Er4Sb3 (space group I-43d) by r2SCAN+rVV10 -> ΔE_f -1.13 eV atom⁻¹